Simulation summary

According to ωB97M-V/SMD//B3LYP-D4, the Si–H bond of SiH2(CH3)–H, a cluster model of hydrogen-rich SiC or SiCO, cleaved by HF2⁻ in water (extra explicit waters: 3, etchant: 1 M, mechanism: associative) (remark: this method missed its lab check) has a gas-phase electronic part of the Gibbs energy barrier at 25 °C of 22.4 kJ/mol, a continuum solvation part of the Gibbs energy barrier at 25 °C of 7.9 kJ/mol, a zero-point part of the Gibbs energy barrier at 25 °C of 6.8 kJ/mol, a thermal enthalpy part of the Gibbs energy barrier at 25 °C of 1.2 kJ/mol and an entropic (-TΔS) part of the Gibbs energy barrier at 25 °C of 41.7 kJ/mol.
At the ωB97M-V/SMD//B3LYP-D4 level, the Si–N scission of a water-solvated silicon nitride cluster (Si(NH2)3-NHSi(OH)3) by HF in combination with the H3O⁺ cation (associative route in 1 M pre-associated etchant with 3 extra explicit solvent waters) (remark: this method missed its lab check; probably overstates the barrier, as another protonated group would leave first; ωB97M-V's Si-N barriers are far below those from measured etch rates) shows a gas-phase electronic part of the Gibbs energy barrier at 25 °C of 137.2 kJ/mol, a continuum solvation part of the Gibbs energy barrier at 25 °C of -82.3 kJ/mol, a zero-point part of the Gibbs energy barrier at 25 °C of -0.9 kJ/mol, a thermal enthalpy part of the Gibbs energy barrier at 25 °C of -3.0 kJ/mol and an entropic (-TΔS) part of the Gibbs energy barrier at 25 °C of 5.8 kJ/mol.
At the ωB97M-V/SMD//B3LYP-D4 level, the aqueous cleavage of the Sn-O bond of Sn(OH)3-OGa(OH)2(H2O) (a cluster model of an oxide of In, Ga, Zn or Sn, such as IGZO or ITO) by HF2⁻ (3 further explicit waters, etchant at 1 mol/L, a path on which the metal first binds the new group) (remark: this method missed its lab check; the metal has fewer neighbors than in many solids, so may react far more easily than its film; the metal may hold too few waters; ωB97M-V's barriers on metals are below measured ones; forms with a further bridge, which can be much lower, were left out) shows a gas-phase electronic part of the Gibbs energy barrier at 25 °C of 23.8 kJ/mol, a continuum solvation part of the Gibbs energy barrier at 25 °C of 15.0 kJ/mol, a zero-point part of the Gibbs energy barrier at 25 °C of -0.5 kJ/mol, a thermal enthalpy part of the Gibbs energy barrier at 25 °C of -0.8 kJ/mol and an entropic (-TΔS) part of the Gibbs energy barrier at 25 °C of 0.9 kJ/mol.
At the ωB97M-V/SMD//B3LYP-D4 level, the F⁻-mediated scission of Si-N in SiF2-NH of ring SiF2NH(SiH2NH) (cluster model for silicon nitride) in water (extra explicit waters: 3, etchant: 1 M, mechanism: associative) (remark: this method missed its lab check; ωB97M-V's Si-N barriers are far below those from measured etch rates) shows a gas-phase electronic part of the Gibbs energy barrier at 25 °C of -58.9 kJ/mol, a continuum solvation part of the Gibbs energy barrier at 25 °C of 33.2 kJ/mol, a zero-point part of the Gibbs energy barrier at 25 °C of 5.8 kJ/mol, a thermal enthalpy part of the Gibbs energy barrier at 25 °C of 0.6 kJ/mol and an entropic (-TΔS) part of the Gibbs energy barrier at 25 °C of 50.8 kJ/mol.
According to ωB97M-V/SMD//B3LYP-D4, the aqueous cleavage of the Mo-O bond of MoO2(OH)-OMoO2OH (a cluster model of MoO3) by OH⁻ (no further explicit waters, etchant at 1 mol/L, hydrolysis) (remark: this method missed its lab check; the metal has fewer neighbors than in many solids, so may react far more easily than its film; the metal may hold too few waters; with so few waters the barrier may be far off; ωB97M-V's barriers on metals are below measured ones; forms with a further bridge, which can be much lower, were left out) has a gas-phase electronic part of the Gibbs energy barrier at 25 °C of -2.8 kJ/mol, a continuum solvation part of the Gibbs energy barrier at 25 °C of 24.6 kJ/mol, a zero-point part of the Gibbs energy barrier at 25 °C of -4.1 kJ/mol, a thermal enthalpy part of the Gibbs energy barrier at 25 °C of -1.6 kJ/mol and an entropic (-TΔS) part of the Gibbs energy barrier at 25 °C of 3.3 kJ/mol.
At the ωB97M-V/SMD//B3LYP-D4 level, WO2(OH)–OWO2OH + H3O⁺(aq) (W–O acid hydrolysis, WO3 cluster model) (1 M etchant, +4 explicit H2O, hydrolytic cleavage) (remark: this method missed its lab check; the vibrations don't confirm a saddle; the metal has fewer neighbors than in many solids, so may react far more easily than its film; the metal may hold too few waters; ωB97M-V's barriers on metals are below measured ones; forms with a further bridge, which can be much lower, were left out) shows a gas-phase electronic part of the Gibbs energy barrier at 25 °C of 16.7 kJ/mol, a continuum solvation part of the Gibbs energy barrier at 25 °C of 30.1 kJ/mol, a zero-point part of the Gibbs energy barrier at 25 °C of -3.8 kJ/mol, a thermal enthalpy part of the Gibbs energy barrier at 25 °C of -1.0 kJ/mol and an entropic (-TΔS) part of the Gibbs energy barrier at 25 °C of 0.3 kJ/mol.
According to ωB97M-V/SMD//B3LYP-D4, Hf–O bond cleavage in Hf(OH)F2-OHf(OH)3 (a cluster model of HfO2) by HF together with H3O⁺ in aqueous solution (3 additional explicit water molecules, 1 M preassociated etchant, incoming ligand binds to the metal first) (remark: this method missed its lab check; the metal has fewer neighbors than in many solids, so may react far more easily than its film; the metal may hold too few waters; ωB97M-V's barriers on metals are below measured ones; forms with a further bridge, which can be much lower, were left out) has a gas-phase electronic part of the Gibbs energy barrier at 25 °C of 63.0 kJ/mol, a continuum solvation part of the Gibbs energy barrier at 25 °C of -5.2 kJ/mol, a zero-point part of the Gibbs energy barrier at 25 °C of -1.7 kJ/mol, a thermal enthalpy part of the Gibbs energy barrier at 25 °C of -0.2 kJ/mol and an entropic (-TΔS) part of the Gibbs energy barrier at 25 °C of 0.9 kJ/mol.
According to ωB97M-V/SMD//B3LYP-D4, H2F3⁻-induced Si–N scission of Si(OSiH3)2(NH2)-NHSiH3 (SiON cluster model) in water (extra explicit waters: 3, etchant: 1 M, mechanism: associative) (remark: this method missed its lab check; probably overstates the barrier, as another protonated group would leave first; ωB97M-V's Si-N barriers are far below those from measured etch rates) has a gas-phase electronic part of the Gibbs energy barrier at 25 °C of 77.0 kJ/mol, a continuum solvation part of the Gibbs energy barrier at 25 °C of -38.2 kJ/mol, a zero-point part of the Gibbs energy barrier at 25 °C of 8.8 kJ/mol, a thermal enthalpy part of the Gibbs energy barrier at 25 °C of -1.7 kJ/mol and an entropic (-TΔS) part of the Gibbs energy barrier at 25 °C of 3.8 kJ/mol.